- TiO2(10-11) surface [P3_121], film 3.9 angstroms in thickness: WC (remark: doubtful: it includes the strain energy of another functional's geometry) surface energy γ 0.5 J/m² [observed: TiO2 (rutile, P42/mnm): mean surface energy = 2.2 J/m² (anhydrous surface)]
- V3B2(100) surface [P4/mbm], film 8.5 angstroms in thickness: PBEsol surface energy γ 4.3 J/m²
- GeSiCSn(11-20) surface [P3m1], film 5.6 angstroms in thickness: r²SCAN (remark: doubtful: it includes the strain energy of another functional's geometry) surface energy γ 1.1 J/m²
- Ca2Sb(100) surface [I4/mmm], film 7.1 angstroms in thickness: PBEsol surface energy γ 0.7 J/m²
- wurtzite ZnTe(10-10) surface [P6_3mc], film 11.3 angstroms in thickness: PET-MAD-S 1.6 (machine-learned potential) surface energy γ 0.3 J/m² [observed: ZnTe (F-43m): surface energy = 0.56 J/m² ((110) face, fracture energy, fracture experiments)]
- IrCo3Ni2 [P-3m1], (10-10) surface, 6.6 Å film: PET-OMat-S (machine-learned potential) surface energy γ 2.3 J/m²
- GaAlN2(11-20) surface [R3m], film 4.7 angstroms in thickness: PBE+D4 (remark: doubtful: it includes the strain energy of another functional's geometry) surface energy γ 2.5 J/m²
- LaB5C [P4mm], (110) surface, 14.7 Å film: LDA (remark: doubtful: it includes the strain energy of another functional's geometry) surface energy γ 2.4 J/m²